Task: estimate the r²SCAN+rVV10 result for Na4LiBi5 (#123).
Answer: resistivity times mean free path along worst axis 63.7 ×10⁻¹⁶ Ω m²

Task: estimate the DFT-r2SCAN result for Zr2Pd3Au4 (#12).
Answer: resistivity times mean free path along worst axis 27.0 ×10⁻¹⁶ Ω m²

Q: What does r²SCAN+rVV10 give for Y8Sn3SbTe4 (#166)?
A: The resistivity times mean free path along worst axis is 47.2 ×10⁻¹⁶ Ω m².

Task: estimate the r²SCAN+rVV10 result for K2LaPaTe4 (P2/m).
Answer: resistivity times mean free path along worst axis 760 ×10⁻¹⁶ Ω m²